{"formula": "Bi3InS6", "sg": "R3m", "case": "hydrogen interstitial defect (H_i)", "xc": "a hydrogen-like model (on r2SCAN+rVV10's band mass)", "remark": "a hydrogen-like estimate", "defect's deepest level by DD-RSH-CAM, from the nearer band edge [eV]": 0.00, "interstitial hydrogen's donor level below the conduction-band bottom, by DD-RSH-CAM [eV]": 0.00}
{"formula": "InAlO3", "sg": "Pnma", "case": "hydrogen interstitial defect (H_i)", "xc": "a hydrogen-like model (on r2SCAN's band mass)", "remark": "a hydrogen-like estimate", "defect's deepest level by DD-RSH-CAM, from the nearer band edge [eV]": 0.06, "interstitial hydrogen's donor level below the conduction-band bottom, by DD-RSH-CAM [eV]": 0.06}